Calculated properties

Crystal, Symmetry, Method, Minimum optical phonon frequency ω_min at the Γ point (imaginary modes negative) [cm-1]
trigonal CaCu₂Se₂, No. 164, vdW-DF-C09, 67.49